At the WC level, RbScRu$_2$O$_6$ (No. 121) (at the lattice parameters of KScRu$_2$O$_6$) shows a density of states within about 0.2 eV of the Fermi level of 0.649 states/eV per atom. According to GGA-PBE, FeMn2 (P-3m1) (remark: doubtful; without LO-TO splitting) has a top optical phonon of 277 cm⁻¹. At the MACE-MPA-0 (machine-learned potential) level, NaBiTe$_2$ (No. 43) shows a bulk modulus of 18 GPa. At the GGA-PBE level, Cu$_{12}$Sn$_2$SiGe (No. 42) (-2% isotropic strain within the (010) plane) shows a longest distance from Ge to its first shell of neighbours of 2.857 Å and a strain normal to the (010) plane of 2.832 %.